First-principles data

| formula | symmetry | case | functional | average volume per atom [Å³ per atom] |
|---|---|---|---|---|
| Ba2MgBi2 | Cmc21 | -0.8% uniaxial strain along [010] | PET-OMat-S (machine-learned potential) | 41 |
| Ca4N2Se | Cmcm | - | PBEsol | 19 |